First-principles data

Q: What does r²SCAN give for strontium zincate [I-42d, #122]?
A: The formation energy is -2.23 eV/atom.

Task: estimate the r²SCAN result for Nd5Fe2B6 [R-3m] (remark: 4f levels left out).
Answer: calculated band gap 0.00 eV